- *Mo(NH$_3$)P → *MoP + *NH$_3$ on β-Mo$_2$N(001) (Mo/N-terminated): rev-vdW-DF2 TS Mo···N distance (bond cleavage) 2.67 Å, magnitude of the TS imaginary frequency with the slab atoms held fixed 149 cm^-1, Q$_{ads}$^TS (Bader, net) -0.28 e, zero-point vibrational energy correction to the forward reaction barrier -0.04 eV
- (CH$_3$)$_3$CN elimination from Mo((CH$_3$)$_3$CN)2(N(CH$_3$)$_2$)2* to Mo((CH$_3$)$_3$CN)(N(CH$_3$)$_2$)2* + (CH$_3$)$_3$CN* on Mo(321) with a NH precoverage of 9.0 per nm², 1.67 nm² of surface per periodic cell: rev-vdW-DF2 (remark: the barrier may be far too high, as the path may not begin at the reactant's lowest pose; the layer rearranges into a higher form than its reference, and a lower one may exist; the search may have missed a lower arrangement of the layer; DFT didn't follow the whole path) TS Mo···N distance (bond cleavage) 2.75 Å, magnitude of the TS imaginary frequency with the slab atoms held fixed 236 cm^-1, Q$_{ads}$^TS (Bader, net) -0.80 e, zero-point vibrational energy correction to the forward reaction barrier -0.08 eV